First-principles data

Formula & Space group & Case & Method & Calculated smallest direct gap [eV] \\
\hline
HfZrSe4 & C2/m & sheet, 4 layers & hybrid DFT (HSE06) & 0.909 \\